DFT results

ordered Ba$_{0.5}$Sr$_{0.5}$CuO$_2$ (Amm2, No. 38) by GGA-PBE → longest distance from Cu to its first shell of neighbours 2.035 Å
CuZn$_3$Sn$_2$ (Pmm2, No. 25) by GGA-PBEsol → longest distance from Cu to its first shell of neighbours 2.902 Å
CoCu$_2$Al (Immm, No. 71) by GGA-PBEsol → longest distance from Cu to its first shell of neighbours 2.892 Å
LiLa4CuO8 (Cmmm), +2.4% uniaxial strain along [100] by DFT-LDA → longest distance from Cu to its first shell of neighbours 1.802 Å, mean transverse strain -0.676 %
Ag3Cu2NiSn2 (Pm), -2.25% biaxial strain in the (001) plane by GGA-PBE → longest distance from Cu to its first shell of neighbours 3.174 Å, strain normal to the (001) plane 3.458 %
CaMgCuO$_3$ (Imm2, No. 44), at 8 GPa by GGA-PBEsol → longest distance from Cu to its first shell of neighbours 1.935 Å, change in volume -5.552 %
CoCu (Pmm2), +0.75% biaxial strain in the (001) plane by GGA-PBEsol → longest distance from Cu to its first shell of neighbours 2.542 Å, strain normal to the (001) plane -0.615 %
Cu$_2$NiSn (Amm2, No. 38), -2.4% uniaxial strain along [010] by GGA-PBEsol → longest distance from Cu to its first shell of neighbours 2.842 Å, mean transverse strain 0.825 %
Ag$_5$CuSn$_2$ (Pm, No. 6), -1% uniaxial strain along [001] by DFT-LDA → longest distance from Cu to its first shell of neighbours 2.957 Å, mean transverse strain 0.441 %
ordered CuIn$_{0.5}$Ga$_{0.5}$O$_2$ (Pnnm, No. 58) by GGA-PBE → longest distance from Cu to its first shell of neighbours 1.864 Å